First-principles data

According to DFT-PBEsol, wolframite-type GaNbO4 has an electron effective mass of 1.05 mₑ.
According to DFT-HSE06, BaSrAsSbO6 (Cm, no. 8) (remark: doubtful) has an electron effective mass of 0.33 mₑ.
At the BEEF-vdW level, Rb2CdF2Br2 (I4/mmm, no. 139) shows an electron effective mass of 0.48 mₑ.
At the DFT-HSE06 level, ordered Mg0.75Cd0.125Zn0.125S (P4/mmm, no. 123) shows an electron effective mass of 0.21 mₑ.
According to PBEsol+D3(BJ), BeCd3Se4 (I-42m, no. 121) has an electron effective mass of 0.11 mₑ.
At the AM05 level, ordered Sc0.5In0.5N (R3m, no. 160) shows an electron effective mass of 0.20 mₑ.
According to WC, SrZrRhAl (F-43m, no. 216) (remark: doubtful) has an electron effective mass of 0.23 mₑ.
According to DFT (LDA), Rb2Cd2SnTe4 (C2/m, no. 12) has an electron effective mass of 0.25 mₑ.
According to DFT-r2SCAN, Cu2ZnHfSe4 (I-42m) (remark: doubtful) has an electron effective mass of 0.58 mₑ.
According to DFT-PBEsol, CsNaS (R-3m) has an electron effective mass of 0.32 mₑ.
At the DFT (LDA) level, KBO2 (C2/m) shows an electron effective mass of 0.54 mₑ.
At the AM05 level, ScAl4As5 (I-4) shows an electron effective mass of 0.61 mₑ.
At the DFT-PBEsol level, Cs3SbS3 (R3m, no. 160) shows an electron effective mass of 0.68 mₑ.
At the HISS level, β-RbSiH3 shows an electron effective mass of 0.68 mₑ.
At the r²SCAN+D4 level, B4Se4Cl3F (Amm2, no. 38) shows an electron effective mass of 0.67 mₑ.
At the rVV10 level, Hf2SnS6 (C2/m, no. 12) shows an electron effective mass of 0.63 mₑ.
At the DFT (LDA) level, La2YF3At6 (Cm, no. 8) (remark: doubtful) shows an electron effective mass of 0.87 mₑ.
At the TASK level, ordered Hg0.2Zn0.8S0.8Se0.2 (R3m, no. 160) shows an electron effective mass of 0.22 mₑ.
According to DFT-PBEsol, LaBrI2 (P2_1/m, no. 11) has an electron effective mass of 2.16 mₑ.
At the DFT-r2SCAN level, HfGeO4 (I4_1/amd, no. 141) shows an electron effective mass of 0.47 mₑ.
At the vdW-DF3-opt2 level, CsNO2 (Imm2, no. 44) (remark: doubtful) shows an electron effective mass of 3.60 mₑ.
According to SCAN+rVV10, ordered Cs0.75Rb1.25Te (Pm, no. 6) has an electron effective mass of 0.28 mₑ.
According to r²SCAN+rVV10, KRbLaYTe2S2 (P2/m, no. 10) (remark: doubtful) has an electron effective mass of 0.47 mₑ.
At the rev-vdW-DF2 level, Na3H2At (I4/mmm, no. 139) shows an electron effective mass of 0.42 mₑ.
At the TASK level, Na3H2F (P-3m1) shows an electron effective mass of 0.58 mₑ.
At the optB88-vdW level, TiPt2S2Se4 (Cm, no. 8) (remark: doubtful: the gap is so narrow that the bands may be inverted) shows an electron effective mass of 0.45 mₑ.
According to DFT-r2SCAN, SiSe2 (I-42d, no. 122) has an electron effective mass of 0.51 mₑ.
According to DFT-r2SCAN, K2TlInI4 (P2/m, no. 10) has an electron effective mass of 0.43 mₑ.
According to DFT-PBEsol, RbK4CuO2Se (P4/mmm, no. 123) has an electron effective mass of 0.57 mₑ.
At the DFT-HSE06 level, Sr4N2HI (R-3m, no. 166) shows an electron effective mass of 0.70 mₑ.
According to DFT-PBEsol, GaAl4N5 (I4/m) has an electron effective mass of 0.44 mₑ.
According to DFT-r2SCAN, SrMgO2 (P3_121, no. 152) has an electron effective mass of 0.41 mₑ.